Calculated properties

Formula; Space group; Case; Method; Remark; Result
amorphous Al₂O₃ layer on the SnO(001) substrate; -; "Sn atom (bonded to 4 O at 2.06 to 2.14 Å and 1 Al at 2.66 Å; 1.9 Å from the defect's centre; 2.0 Å into the SnO from the interface) at a regular Sn-Al bond with added H (charge +1; 0.3 Å into the SnO from the interface) in a stack"; r²SCAN ΔSCF on HSE06+D3(BJ) geometries; "atoms' shifts narrowly missed their lab check; one small model of the interface; the passivant doesn't stay bonded at the defect; the named bond stays whole, and another breaks"; defect-induced shift in the Sn 3d binding energy of the same atom 0.10 eV
monoclinic hafnium oxide; No. 14; Cuᵢ-Sn_Hf, charge +3, atom: Sn with 7 O at 2.03 to 2.39 Å, part of the defect; PBEsol ΔSCF on r²SCAN geometries; such values missed their lab check, which had only other elements; Sn 3d core-level binding energy shift relative to substitutional Sn on the Hf site in charge state 0 0.67 eV